When ordered Ta₀.₅Nb₀.₅O₂ [Cmmm, No. 65] is calculated with GGA-PBEsol, the lattice constant a is 6.977 Å, the lattice constant b is 6.984 Å, the lattice constant c is 2.874 Å, the density is 8.011 g/cm³ and the mean distance to the nearest neighbour is 2.011 Å. When Tl₂Y₂S₃O [Pm, No. 6] is calculated with MACE-MPA-0 (machine-learned potential), the volume is 25 Å³ per atom. When HfZr₂Se₆ [C2/m, No. 12] is calculated with DFT-LDA (remark: doubtful: it includes the strain energy of another functional's geometry), the formation energy is -1.3 eV per atom. When Sc₂CCl₂ [P3̄m1, No. 164] (keeping the Ti₂CCl₂ lattice) is calculated with HSEsol, the calculated band gap is 1.1 eV.